Simulation summary

LDA predicts that a neutral indium monovacancy (site 3 of 5) in tetragonal Ba2In7Al in P-4m2 (30-atom supercell, elemental reference states) (remark: doubtful: it includes the strain energy of another functional's geometry) has a formation enthalpy of 0.95 eV. MACE-MPA-0 (machine-learned potential) gives a neutral Rh vacancy in CaRh2GaGe in I4mm (25-atom cell, from the pure elements) a formation enthalpy of 1.67 eV.